Simulation summary

When a substitutional In dopant adjacent to a substitutional In dopant in diamond cubic Si [Fd-3m] (overall spin moment 0 μB when the defect charge is 0, 1 μB when it is -1) is calculated with DD-r²SCAN, the mass-weighted atomic displacement between the relaxed 0 and -1 charge states is 2.03 amu^½ Å and the ΔR_max between charge states 0 and -1 is 0.12 Å.